Computed values

A hydroxyl's O at interstitial H (charge +1) in amorphous InGaZnO4 was studied in HSE06 ΔSCF on r2SCAN geometries (remark: a learned potential made the glass; some sites aren't minima in HSE06; some sites include a lasting rearrangement of the glass), where its O 1s XPS BE shift variability between sites (1 SD, n = 61) equals 0.42 eV.